DFT results

Crystal, Case, Method, Remark, Areal density of O(film)–W(electrode) contacts [per nm²], Minimum O(film)–W(electrode) interatomic distance d_min [Å], Average O(film)–W(electrode) contact distance [Å], Areal density of V(film)–W(electrode) contacts [per nm²], Shortest distance from a film vanadium atom to an electrode tungsten atom [Å], Average V(film)–W(electrode) contact distance [Å]
"W/o-Hf0.5Zr0.5O2/W stack in short circuit ((001)-oriented Pca2_1 film, (110)-oriented metal)", "8 cation planes thick, ordered alloy, bcc W strained to fit the film, abrupt single-domain model, polarization counted from cubic fluorite, with V in place of all the outermost cations and 1/2 O added for each outermost cation at its top interface, polarized away from the top interface, at the interface that the polarization points away from", r²SCAN+rVV10, not checked against measurements; the film reconstructed here, 30.3, 2.01, 2.14, 22.7, 2.57, 3.19